Computed values

Q: What does PBEsol+DMFT at 600 K with U = 4.6 eV, paramagnetic give for Cr₂ZnSe₄ (Fd3̄m) (u: 4.6, double counting: following, kelvin: 600)?
A: The paramagnet's gap by DMFT is 1.0 eV, the paramagnet's largest lasting local moment along one axis by DMFT is 3.2 μB and the largest instantaneous local moment along one axis by DMFT is 3.42 μB.
In the lab, Cr2ZnSe4 (spinel, Fd-3m) shows an optical gap of 1.28 eV (optical measurement).

Task: estimate the PBEsol+DMFT at 600 K with a fixed double counting, paramagnetic result for Co₃LiS₄ (I4̄2m) (double counting: fixed, kelvin: 600).
Answer: paramagnet's gap by DMFT 0.0 eV, mass enhancement by DMFT 2.4, electronic heat capacity coefficient γ by DMFT, per formula unit 59.5 mJ/(mol K²), paramagnet's largest lasting local moment along one axis by DMFT 1.1 μB and largest instantaneous local moment along one axis by DMFT 1.82 μB

Q: What does PBEsol+DMFT at 600 K with U = 8.5 eV and a fixed double counting, paramagnetic give for Fe4NiAl8 (I4/mmm) (u: 8.5, double counting: fixed, kelvin: 600)?
A: The paramagnet's gap by DMFT is 0.0 eV, the mass enhancement by DMFT is 1.3, the electronic heat capacity coefficient γ by DMFT, per formula unit is 6.1 mJ/(mol K²), the paramagnet's largest lasting local moment along one axis by DMFT is 0.1 μB and the largest instantaneous local moment along one axis by DMFT is 1.61 μB.

Task: estimate the PBEsol+DMFT at 600 K with a fixed double counting, paramagnetic result for Cu₃Ni₃Co₈ (R3̄m).
Answer: paramagnet's gap by DMFT 0.0 eV, mass enhancement by DMFT 2.1, electronic heat capacity coefficient γ by DMFT, per formula unit 139.3 mJ/(mol K²), largest instantaneous local moment along one axis by DMFT 1.63 μB and paramagnet's largest lasting local moment along one axis by DMFT 0.8 μB

Q: What does PBEsol+DMFT at 600 K with a fixed double counting, paramagnetic give for GaMnGe (P4/nmm) (double counting: fixed, kelvin: 600)?
A: The paramagnet's gap by DMFT is 0.0 eV, the paramagnet's largest lasting local moment along one axis by DMFT is 2.6 μB and the largest instantaneous local moment along one axis by DMFT is 2.99 μB.

Task: estimate the PBEsol+DMFT at 600 K, paramagnetic result for TlCuMnS2 (Cccm) (double counting: following, kelvin: 600).
Answer: paramagnet's gap by DMFT 1.2 eV, paramagnet's largest lasting local moment along one axis by DMFT 4.6 μB and largest instantaneous local moment along one axis by DMFT 4.66 μB

Q: What does PBEsol+DMFT at 600 K, paramagnetic give for CaLa3Co4O12 (Im-3) (double counting: following, kelvin: 600)?
A: The paramagnet's gap by DMFT is 0.0 eV, the paramagnet's largest lasting local moment along one axis by DMFT is 3.3 μB and the largest instantaneous local moment along one axis by DMFT is 3.42 μB.

Task: estimate the PBEsol+DMFT at 600 K, paramagnetic result for Fe₂BiKO₅ (P2/c) (double counting: following, kelvin: 600).
Answer: paramagnet's gap by DMFT 3.5 eV, paramagnet's largest lasting local moment along one axis by DMFT 4.7 μB and largest instantaneous local moment along one axis by DMFT 4.68 μB
As measured, Fe2BiKO5 (orthorhombic, brownmillerite family, Pna21) has a band gap of 1.59 eV (direct).

Task: estimate the PBEsol+DMFT at 600 K with a fixed double counting, paramagnetic result for Ti₃O₂F₅ (Immm) (double counting: fixed, kelvin: 600).
Answer: paramagnet's gap by DMFT 0.0 eV, mass enhancement by DMFT 1.9, electronic heat capacity coefficient γ by DMFT, per formula unit 30.8 mJ/(mol K²), paramagnet's largest lasting local moment along one axis by DMFT 0.5 μB and largest instantaneous local moment along one axis by DMFT 1.33 μB

Q: What does PBEsol+DMFT at 600 K, paramagnetic give for TiSI (Pmmn) (double counting: following, kelvin: 600)?
A: The paramagnet's gap by DMFT is 0.0 eV, the mass enhancement by DMFT is 1.3, the electronic heat capacity coefficient γ by DMFT, per formula unit is 5.5 mJ/(mol K²), the paramagnet's largest lasting local moment along one axis by DMFT is 0.2 μB and the largest instantaneous local moment along one axis by DMFT is 1.53 μB.

Task: estimate the PBEsol+DMFT at 600 K, paramagnetic result for Cu₅YO₈Cl (Immm) (double counting: following, kelvin: 600).
Answer: paramagnet's gap by DMFT 0.0 eV, mass enhancement by DMFT 2.6, electronic heat capacity coefficient γ by DMFT, per formula unit 37.0 mJ/(mol K²), paramagnet's largest lasting local moment along one axis by DMFT 0.5 μB and largest instantaneous local moment along one axis by DMFT 0.89 μB

Task: estimate the PBEsol+DMFT at 600 K, paramagnetic result for CuNaCl₃ (Pnma) (double counting: following, kelvin: 600).
Answer: paramagnet's gap by DMFT 0.0 eV, mass enhancement by DMFT 1.0, electronic heat capacity coefficient γ by DMFT, per formula unit 2.8 mJ/(mol K²), paramagnet's largest lasting local moment along one axis by DMFT 0.1 μB and largest instantaneous local moment along one axis by DMFT 0.51 μB

Task: estimate the PBEsol+DMFT at 600 K, paramagnetic result for perovskite VCdO₃ (Pnma) (double counting: following, kelvin: 600).
Answer: paramagnet's gap by DMFT 0.0 eV, mass enhancement by DMFT 2.1, electronic heat capacity coefficient γ by DMFT, per formula unit 15.8 mJ/(mol K²), paramagnet's largest lasting local moment along one axis by DMFT 0.6 μB and largest instantaneous local moment along one axis by DMFT 1.58 μB

Task: estimate the PBEsol+DMFT at 600 K, paramagnetic result for MnKO₂ (C2/m) (double counting: following, kelvin: 600).
Answer: paramagnet's gap by DMFT 2.6 eV, paramagnet's largest lasting local moment along one axis by DMFT 3.9 μB and largest instantaneous local moment along one axis by DMFT 4.00 μB

Q: What does PBEsol+DMFT at 600 K with a fixed double counting, paramagnetic give for Co₂ThSi₂ (I4/mmm) (double counting: fixed, kelvin: 600)?
A: The paramagnet's gap by DMFT is 0.0 eV, the mass enhancement by DMFT is 1.7, the electronic heat capacity coefficient γ by DMFT, per formula unit is 32.5 mJ/(mol K²), the paramagnet's largest lasting local moment along one axis by DMFT is 0.4 μB and the largest instantaneous local moment along one axis by DMFT is 1.42 μB.

Q: What does PBEsol+DMFT at 600 K with a fixed double counting, paramagnetic give for Mn₂ZrP₂ (I4/mmm) (double counting: fixed, kelvin: 600)?
A: The paramagnet's gap by DMFT is 0.0 eV, the mass enhancement by DMFT is 2.1, the electronic heat capacity coefficient γ by DMFT, per formula unit is 39.6 mJ/(mol K²), the paramagnet's largest lasting local moment along one axis by DMFT is 1.0 μB and the largest instantaneous local moment along one axis by DMFT is 2.14 μB.